DFT results

formula & case & method & remark & result \\
\hline
amorphous In-Ga oxide (In:Ga = 3:1) & O atom (bonded to 3 In and 1 Ga; 2.99 Å from the defect) at an O vacancy holding two H (charge 0; as two H on metals; the missing O was bonded to 2 In and 2 Ga; nearest metals Ga at 1.8 Å, In at 2.3 Å, Ga at 2.5 Å, In at 2.6 Å and Ga at 3.5 Å) & HSE06 on r2SCAN geometries & such values missed their lab check; a learned potential made the glass & oxygen-17 quadrupolar coupling C_Q -3.25 MHz \\
a-GaZnO (Ga:Zn = 1:2) & O atom (bonded to 2 Ga and 2 Zn; to 2 Ga and 1 Zn without the defect; 3.67 Å from the defect) at interstitial H (charge -1; as H on metal; nearest metals Ga at 1.7 Å, Zn at 1.7 Å, Ga at 2.6 Å, Zn at 2.9 Å and Zn at 3.3 Å) & r²SCAN & such values missed their lab check; a learned potential made the glass; usually not the lowest form at this charge & oxygen-17 quadrupolar coupling C_Q -2.69 MHz; ηQ 0.57 \\
amorphous mixed oxide of indium, gallium and zinc in the atomic proportions 1:1:2 & O atom (bonded to 1 In, 1 Ga and 1 Zn; 3.98 Å from the defect) at an O vacancy holding one H (charge -1; as H on metal; the missing O was bonded to 1 In, 1 Ga and 2 Zn; nearest metals In at 1.7 Å, Zn at 2.1 Å, Zn at 2.2 Å, Ga at 2.6 Å and Ga at 3.5 Å) & r²SCAN & such values missed their lab check; a learned potential made the glass; metals trap two of the electrons, and in HSE06 such forms are almost never as stable as charge +1 & oxygen-17 quadrupolar coupling C_Q 5.75 MHz; ηQ 0.28 \\
a-GaZnO (Ga:Zn = 5:1) & O atom (bonded to 2 Ga and 1 Zn at 1.82 to 1.98 Å), pristine, quenched model 3 & HSE06 on r2SCAN geometries & such values missed their lab check; a learned potential made the glass & oxygen-17 quadrupolar coupling C_Q 6.26 MHz \\
amorphous mixed oxide of indium, gallium and zinc in the atomic proportions 2:1:2 & O atom (bonded to 3 In and 1 Ga; 3.98 Å from the defect) at interstitial H (charge +1; as a hydroxyl; nearest metals Zn at 2.4 Å, Zn at 2.5 Å, Zn at 2.5 Å, In at 2.6 Å and In at 3.0 Å) & r²SCAN & such values missed their lab check; a learned potential made the glass; includes a lasting rearrangement of the glass & oxygen-17 quadrupolar coupling C_Q 3.03 MHz; ηQ 0.80 \\
amorphous mixed oxide of indium, gallium and zinc in the atomic proportions 10:1:1 & O atom (bonded to 3 In and 1 Zn at 2.03 to 2.23 Å), pristine, quenched model 5 & HSE06 on r2SCAN geometries & such values missed their lab check; a learned potential made the glass; the sign means little, as η is near 1 & oxygen-17 quadrupolar coupling C_Q 2.78 MHz \\
a-GaZnO (Ga:Zn = 2:1) & O atom (bonded to 2 Ga and 1 Zn at 1.84 to 1.93 Å), pristine, quenched model 8 & r²SCAN & such values missed their lab check; a learned potential made the glass & oxygen-17 quadrupolar coupling C_Q 5.28 MHz; ηQ 0.73 \\
amorphous In-Zn oxide (In:Zn = 1:2) & O atom (bonded to 2 In and 2 Zn at 1.98 to 2.22 Å) (the lower in coupling of 2 such), defect-free, quenched sample 7 & r²SCAN & such values missed their lab check; a learned potential made the glass & oxygen-17 quadrupolar coupling C_Q 2.02 MHz; ηQ 0.55 \\